Calculated properties

formula & case & functional & remark & result \\
\hline
fluorinated monoclinic HfO2(-111), with 18.3 F per nm² & O atom (bonded to C, and to Hf of the surface) of intact adsorbed Mo(CO)6, coverage 0.76 per nm² & PBEsol ΔSCF on r²SCAN+rVV10 geometries & its lab check passed, but had no case like this; the surface is metastable, as it has a lower form; a bond of the surface opens & core-level O 1s binding energy (from the vacuum level of the adsorbate-free surface, calibrated to one measured line) 539.70 eV; core-level O 1s binding-energy shift (relative to the substrate's own line) 1.87 eV \\
hydroxylated α-cristobalite SiO$_{2}$(101) (single silanols, 4.9 OH/nm²) & surface O atom (bonded to H and Si, and to Sn of the adsorbate; donating an H bond to O; level with the adsorbate-free surface's top heavy atom) beside intact adsorbed SnCl4, surface coverage 0.61 nm⁻² & r²SCAN ΔSCF on r²SCAN+rVV10 geometries & its lab check passed, but had no case like this & core-level O 1s binding energy (from the vacuum level of the adsorbate-free surface, calibrated to one measured line) 539.00 eV; core-level O 1s binding-energy shift (relative to the substrate's own line) 1.02 eV; initial-state part of the O 1s shift (relative to the substrate's own line) 1.06 eV; final-state (screening) part of the O 1s shift (relative to the substrate's own line) -0.04 eV \\
hydroxylated α-Al2O3(0001), with 15.3 bridging OH per nm² & surface O atom (bonded to H and 2 Al, and to Hf of the adsorbate; donating 2 H bonds to O; level with the adsorbate-free surface's top heavy atom; O-Al 1.85 to 2.06 Å, O-adsorbate Hf 2.30 Å) beside the adsorbed product of the step O-HfCl3* + H2O → O-HfCl2(OH)* + HCl (earlier: HfCl4 binds at O-H and loses Cl as HCl), coverage 0.73 per nm² & PBEsol ΔSCF on r²SCAN+rVV10 geometries & its lab check passed, but had no case like this; the product may have lower forms & core-level O 1s binding energy (from the vacuum level of the adsorbate-free surface, calibrated to one measured line) 535.89 eV; core-level O 1s binding-energy shift (relative to the substrate's own line) 1.55 eV \\